Computed values

- bcc Li (100) on top of tetragonal Ir3Si (001): r²SCAN+rVV10 ideal work of separation (W_sep) 3.37 J/m^2, shortest interatomic distance across the interface 2.41 angstrom, work function of Li minus that of Ir3Si -2.28 eV
- orthorhombic Ta3N5 (001) covered by tetragonal YB4 (110): r²SCAN+rVV10 with HSE06 band edges (remark: this method failed a lab check: a barrier's change between two metals on one substrate) electron barrier height 0.191 eV, hole barrier height 2.04 eV
- Im-3m Na(110) on Pm-3n V3Sn(100): r²SCAN+rVV10 ideal work of separation (W_sep) 1.23 J/m^2, shortest interatomic distance across the interface 3.12 angstrom, work function of Na minus that of V3Sn -1.52 eV
- cubic TiN (100) on top of hexagonal AlN (10-10): r²SCAN+rVV10 shortest interatomic distance across the interface 1.97 angstrom, interface dipole -0.856 eV
- Mg–ZnS (110) interface: r²SCAN with HSE06 band edges (remark: this method failed a lab check: a barrier's change between two contacts on one III–V crystal; this method failed a lab check: a barrier's change between two nitrides or other such compounds on Si or Ge) electron barrier height 1.18 eV, hole barrier height 2.18 eV; vs measured: Mg on ZnS: Schottky barrier for electrons 0.82 eV (300 K, n-type; average where reported values spread)
- tetragonal ZrO2 (001) covered by tetragonal Nb5Si3 (100): r²SCAN+rVV10 with HSE06 band edges (remark: this method failed a lab check: a barrier's change between two metals on one substrate) electron barrier height 1.39 eV, hole barrier height 4.30 eV
- film of Au (111) on LaInO3 (100): r²SCAN+rVV10 with HSE06 band edges electron barrier height 2.01 eV
- tetragonal SrS2 (112)/hexagonal MoSe2 (0001) stack: r²SCAN+rVV10 with HSE06 band edges valence band discontinuity ΔE_v (positive if higher in SrS2) 0.760 eV, conduction band discontinuity ΔE_c (positive if higher in SrS2) 1.73 eV